DFT results

BiSbSeTe2 [R3m], ultrathin sheet, 1 layer by PBE+D3(BJ) -> energy of cleavage 0.45 J/m^2